* fluorinated wz-ZnO(101̄0), 11.9 F nm⁻², ligand transfer F* + HI → I* + HF, which hands I to a top Zn atom (originally bonded to 4 F and 1 O), simulation cell with a 1.34 nm² cross-section parallel to the surface: RPBE//r2SCAN+rVV10 (remark: not checked against measurements; the surface is metastable, as it has a lower form) energy of the most stable bound state found, relative to the separated reactants -0.53 eV, reaction energy from the most stable bound state found to the separated products -0.01 eV
* ScF₃ (100) facet at its site of sixfold coordination, ligand transfer F* + TiCl4 → Cl* + TiFCl3, which hands Cl to a top Sc atom (originally bonded to 6 F), simulation cell with a 1.62 nm² cross-section parallel to the surface: rev-vdW-DF2//r2SCAN+rVV10 (remark: not checked against measurements) energy of the most stable bound state found, relative to the separated reactants -1.37 eV, reaction energy from the most stable bound state found to the separated products 1.30 eV